DFT results

formula	functional	remark	result
HfC (100)/AgCd2GaS4 (100) stack, fit 2	r2SCAN+rVV10	this method failed a lab check: work of separation	work of separation 0.736 J/m²
rhombohedral MoS2 (0001) deposited on InP (110), fit 3	r2SCAN+rVV10 with HSE06 band edges	-	valence offset (film less substrate) -0.0707 eV; conduction offset (film less substrate) -0.0419 eV